First-principles data

[rev-vdW-DF2] ordered K0.5Na0.5H (I41/amd): ρ_calc = 1.46 g/cc, signed distance to the hull of all other phases (positive above) = 33 meV/atom
[r2SCAN meta-GGA] Be4BaO5 (Fmm2): magnetization M = 0.00 μ_B/atom
[r2SCAN+rVV10] AgRaTeF (P4/nmm): ΔHf = -2.15 eV per atom
[r2SCAN meta-GGA] CsKO (F-43m) (remark: without LO-TO splitting): highest Γ-point phonon frequency = 167 cm-1
[PBEsol, with HSE06's band energies] Na2CdO2 (I4/mmm), carriers: electrons: acoustic phonon contribution to electron resistivity (to the nearest 5%) = 5 %, electron density-of-states effective mass (HSE06) = 0.60 m0
[r2SCAN, for the best-conducting or the mean polarisation] HgPd2Ca2 (Immm): lowest plasmon excitation energy (polarization-averaged or polarized along the best-conducting direction) = 9.44 eV
[r2SCAN meta-GGA] ScMg4PS4 (Cm): CBM effective mass = 0.30 m0
[r2SCAN, of the electrons alone, at long wavelengths] Hf3GeO8 (P2/c): index of refraction = 2.137, optical birefringence = 0.061